With DFT-r2SCAN, we obtain for a dilute Ge solute in Fe2Si3 in P-3m1, No. 164 a solution energy of Ge of 0.64 eV, a ΔH_sol(Ge) at saturation of 0.64 eV and a Ge-induced volume change per dopant atom of 2.6 Å³.